{"formula": "HF2⁻-mediated Zr–O bond scission in the ZrO2 model cluster Zr(OH)3-OZr(OH)3 in water", "case": "4 additional explicit H₂O, etchant at 1 mol L⁻¹, path starting with binding of the new group at the metal center", "xc": "ωB97M-V/SMD//B3LYP-D4", "remark": "this method missed its lab check; includes the metal's uptake of water; the metal may hold too few waters; forms with a further bridge, which can be much lower, were left out", "electronic energy of the product complex relative to the separated reactants [kJ/mol]": -210.0}
{"formula": "Si–N bond scission by N(CH3)4⁺/OH⁻ in water for the Si(NHSiH3)2(NH2)-NH2 cluster model of silicon nitride", "case": "explicit solvation by 3 extra waters, 1 molar etchant in preassociated form, associative channel", "xc": "ωB97M-V/SMD//B3LYP-D4", "remark": "this method missed its lab check", "electronic energy of the product complex relative to the separated reactants [kJ/mol]": -116.9}
{"formula": "the aqueous cleavage of the Si-N bond of Si(CH2SiH3)(OH)2-NHSiH3 (a cluster model of SiCN) by water (helped by NH3)", "case": "3 further explicit waters, etchant at 1 mol/L, associative path", "xc": "ωB97M-V/SMD//B3LYP-D4", "remark": "this method missed its lab check", "electronic energy of the product complex relative to the separated reactants [kJ/mol]": -79.9}
{"formula": "H3PO4-mediated Hf–O bond scission in the HfO2 model cluster Hf(OH)3-OHf(OH)3 in water", "case": "4 additional explicit H₂O, etchant at 1 mol L⁻¹, path starting with binding of the new group at the metal center", "xc": "ωB97M-V/SMD//B3LYP-D4", "remark": "this method missed its lab check; includes the metal's uptake of water; the metal may hold too few waters; forms with a further bridge, which can be much lower, were left out", "electronic energy of the product complex relative to the separated reactants [kJ/mol]": -224.7}
{"formula": "the aqueous cleavage of the Si-N bond of Si(CH3)(OH)2-NHSiH3 (a cluster model of SiCN) by HF2⁻ with NH4⁺", "case": "3 further explicit waters, etchant at 1 mol/L, its parts already together, associative path", "xc": "ωB97M-V/SMD//B3LYP-D4", "remark": "this method missed its lab check", "electronic energy of the product complex relative to the separated reactants [kJ/mol]": -90.0}
{"formula": "breaking of the Ge–O bond of cluster Ge(GeH3)2(OH)–OGeH3 (model of the native oxide on germanium) by H3PO4 in water", "case": "3 additional explicit water molecules, 1 M etchant, associative mechanism", "xc": "ωB97M-V/SMD//B3LYP-D4", "remark": "this method missed its lab check", "electronic energy of the product complex relative to the separated reactants [kJ/mol]": -72.4}
{"formula": "the aqueous cleavage of the Si-Si bond of Si(OH)3-Si(OH)3 (a cluster model of silicon) by water", "case": "3 further explicit waters, in pure water, associative path", "xc": "ωB97M-V/SMD//B3LYP-D4", "remark": "this method missed its lab check", "electronic energy of the product complex relative to the separated reactants [kJ/mol]": -191.1}